Simulation summary

Task: estimate the r2SCAN+U result for double perovskite Ca2FeWO6.
Answer: net magnetic moment μ 0.00 μB/atom

Q: What does DFT-HSE06 give for ordered Mg2.75Cd2.25Ni (#65)?
A: The calculated band gap is 0.00 eV.

Task: estimate the G₀W₀@r2SCAN (with r2SCAN's spin-orbit coupling added) result for Sr6HfSe8 (#225).
Answer: calculated minimum direct band gap (G0W0+SOC) 3.62 eV and calculated offset of the smallest direct gap above the band gap in G0W0 with SOC 0.00 eV

Q: What does DFT-r2SCAN give for MnAu7 (#139)?
A: The atomic volume is 17.3 Å³/atom.